| crystal | space group | functional | result |
|---|---|---|---|
| CoAlCr4S8 | F-43m | r2SCAN | mean local plus induced spin moment per Co atom 2.14 Bohr magnetons; mean local plus induced spin moment per Cr atom 3.02 Bohr magnetons |
| V6PtSb | Pm-3 | r2SCAN | mean local plus induced spin moment per V atom 0.69 Bohr magnetons |